Simulation summary

PbRu2SnO6 (space group P4/mmm); PET-OMat-S (machine-learned potential); Hill shear modulus: 48.29 GPa; Young's modulus (Voigt–Reuss–Hill average): 131.7 GPa; second-order elastic constant C11: 222.6 GPa; second-order elastic constant C12: 129.4 GPa; second-order elastic constant C13: 127.7 GPa; second-order elastic constant C33: 226.2 GPa
tetragonal K2SnCl6 (space group P4/mnc), +3% uniaxial strain along [001], other dimensions held; r²SCAN (remark: doubtful); directionally averaged hole effective mass (harmonic mean): 2.505 m₀
TaO4 (space group P4/mcc); r²SCAN; ρ_calc: 7.723 g/cm3; average nearest-neighbor distance: 1.625 Å; cell length a: 4.427 Å; lattice parameter c: 5.374 Å; avg. NN distance at the O site (5 neighbors): 2.101 Å
alpha-cristobalite SiO2 (space group P41212), -1% uniaxial strain along [001]; GLLB-SC; calculated band-gap energy: 9.73 eV; vs measured: unstrained SiO2 (amorphous): band gap = 9.3 eV (photoconductivity)
Co3Cu4 (space group R-3m, No. 166); PBEsol; atomic volume: 10.9 Å^3/atom
CdZnO2 (space group P3m1, No. 156); PBE; atomic volume: 14.6 Å^3/atom
BaCd2Sb2 (space group P-3m1, No. 164); PET-OMAD-S (machine-learned potential); Hill shear modulus: 13.23 GPa; Young's modulus (Voigt–Reuss–Hill average): 35.72 GPa; second-order elastic constant C11: 72.28 GPa; second-order elastic constant C12: 26.27 GPa; second-order elastic constant C13: 26.78 GPa; second-order elastic constant C33: 55.68 GPa
MoWS2Te2, 2D sheet; r2SCAN+rVV10 (remark: doubtful: it includes the strain energy of another functional's geometry); ΔHf: -0.45 eV per atom